Calculated properties

Q: What does B2GP-PLYP-D3(BJ)//ωB97X-D3(BJ) give for the electron-impact fragmentation of MoOCl$_3$ gas into the cation MoOCl$_2$⁺ and the atomic anion Cl⁻ (remark: not checked against measurements)?
A: The thermodynamic threshold energy at 0 K is 8.95 eV.

Task: estimate the PBE0-D3(BJ)//ωB97X-D3(BJ) result for the gas-phase dissociative ionization e⁻ + AlCl2(OtBu) → AlCl(OtBu)⁺ (rearranged) + Cl + 2 e⁻ (remark: not checked against measurements).
Answer: thermodynamic threshold energy at 0 K 11.89 eV

Task: estimate the r2SCAN-D4//ωB97X-D3(BJ) result for the gas-phase dissociative electron attachment e⁻ + BiPh3 → BiPh2⁻ + Ph (remark: not checked against measurements).
Answer: thermodynamic threshold energy at 0 K 0.94 eV

Q: What does PBE0-D3(BJ)//ωB97X-D3(BJ) give for the gas-phase ion-pair formation e⁻ + AlMe2(OSiH3) → AlMe(OSiH3)⁺ + CH3⁻ + e⁻ (remark: not checked against measurements)?
A: The thermodynamic threshold energy at 0 K is 10.08 eV.

Q: What does r2SCAN-D4//ωB97X-D3(BJ) give for the reaction PdBr(g) + e⁻ → Pd⁺(g) + Br⁻(g) + e⁻ (remark: not checked against measurements; includes a large, rough spin-orbit shift)?
A: The thermodynamic threshold energy at 0 K is 7.80 eV.

Q: What does PBE0-D3(BJ)//ωB97X-D3(BJ) give for dissociative electron capture by Sb(OH)$_3$ in the gas phase giving Sb(OH)$_2$ + OH⁻ (remark: not checked against measurements)?
A: The thermodynamic threshold energy at 0 K is 2.13 eV.

Q: What does PBE0-D3(BJ)//ωB97X-D3(BJ) give for the gas-phase dissociative ionization e⁻ + HiPr-fmd → CH3CHNHCHNCH(CH3)2⁺ + CH3 + 2 e⁻ (parent molecule: N,N'-diisopropylformamidine)?
A: The thermodynamic threshold energy at 0 K is 9.14 eV.

Q: What does CCSD(T)//ωB97X-D3(BJ) give for the gas-phase dissociative electron attachment e⁻ + MoCpH2 → MoCpH⁻ + H (remark: not checked against measurements)?
A: The thermodynamic threshold energy at 0 K is 1.85 eV.

Q: What does ωB97M-V//ωB97X-D3(BJ) give for the gas-phase dissociative ionization e⁻ + InMe(OiPr) → InMe + OiPr⁺ (rearranged) + 2 e⁻ (remark: not checked against measurements)?
A: The thermodynamic threshold energy at 0 K is 7.46 eV.

Q: What does PBE0-D3(BJ)//ωB97X-D3(BJ) give for the gas-phase dissociative electron attachment e⁻ + EtNH2 → C2H5 + NH2⁻ (parent molecule: ethylamine) (remark: not checked against measurements)?
A: The thermodynamic threshold energy at 0 K is 2.94 eV.

Q: What does CCSD(T)//ωB97X-D3(BJ) give for the gas-phase dissociative ionization e⁻ + P(iPr)Cl2 → PCl2⁺ + iPr + 2 e⁻ (remark: not checked against measurements)?
A: The thermodynamic threshold energy at 0 K is 11.46 eV.

Q: What does B2GP-PLYP-D3(BJ)//ωB97X-D3(BJ) give for dissociative electron capture by ZrF$_2$(OH) in the gas phase giving ZrF$_2$ + OH⁻ (remark: not checked against measurements; a ground state's spin is unsure)?
A: The thermodynamic threshold energy at 0 K is 4.05 eV.

Q: What does PBE0-D3(BJ)//ωB97X-D3(BJ) give for the gas-phase dissociative ionization e⁻ + Zr(OMe)2 → Zr(OMe) + OCH3⁺ (rearranged) + 2 e⁻ (remark: not checked against measurements; a ground state's spin is unsure)?
A: The thermodynamic threshold energy at 0 K is 12.25 eV.

Task: estimate the B2GP-PLYP-D3(BJ)//ωB97X-D3(BJ) result for the gas-phase dissociative electron attachment e⁻ + WCl5(SMe) → WCl5 + SMe⁻ (remark: not checked against measurements).
Answer: thermodynamic threshold energy at 0 K 0.04 eV

Q: What does B2GP-PLYP-D3(BJ)//ωB97X-D3(BJ) give for the gas-phase dissociative ionization e⁻ + Co(NH2)(chd) → Co(chd)⁺ + NH2 + 2 e⁻ (chd: 1,3-cyclohexadiene) (remark: not checked against measurements; a ground state's spin is unsure; spin-contaminated)?
A: The thermodynamic threshold energy at 0 K is 8.67 eV.

Q: What does ωB97M-V//ωB97X-D3(BJ) give for the reaction Ta(SH)$_4$(g) + e⁻ → Ta(SH)$_3$⁺(g) + SH⁻(g) + e⁻ (remark: not checked against measurements)?
A: The thermodynamic threshold energy at 0 K is 8.53 eV.